Calculated properties

amorphous InGaZnO4 of low density (5.24 g/cm³), Zn atom (bonded to 3 O; 3.97 Å from the defect) at an O vacancy holding two H (charge 0; as two H on metals; the missing O was bonded to 2 Ga and 1 Zn; nearest metals Zn at 1.7 Å, Ga at 2.0 Å, Ga at 2.7 Å, Zn at 2.8 Å and Zn at 3.5 Å) / r2SCAN meta-GGA (remark: not checked against measurements; a learned potential made the glass; includes a lasting rearrangement of the glass; with the core hole its sign may differ) / initial-state Zn 1s core-level shift (CLS) from the mean Zn binding energy in the defect-free film 0.05 eV / initial-state Zn 1s core-level binding energy shift relative to the same atom in the defect-free structure -0.08 eV